First-principles data

PET-OMATPES, in a cluster expansion on structures that the potential relaxed and DFT didn't gives LiMgCr6GaC3 (Ama2) (pair: Li Mg) a disordering temperature by a learned potential's cluster expansion of 270 K, a temperature of full disorder by a learned potential's cluster expansion of 300 K, a share of antisites at 1000 K by a learned potential's cluster expansion of 50 % and an ordering energy by a learned potential's cluster expansion of 4 meV per atom.